[r²SCAN+rVV10] a-Ta2O5 (4.7 OH/nm²), reaction O-H* + MoCl5 → O-MoCl4* + HCl at a full inhibitor layer of acetylacetone (enol) (bound by Hacac + OH* → C5H7O2* + H2O; 3.1 per nm²), less one molecule per cell,, A = 1.27 nm² per cell (remark: one patch of a glass that a learned potential made; the slab has a lower form): reacting H-Cl distance at the transition state = 1.50 Å, reacting Mo-O distance at the transition state = 1.87 Å, reacting O-H distance at the transition state = 1.27 Å, reacting Mo-Cl distance at the transition state = 2.74 Å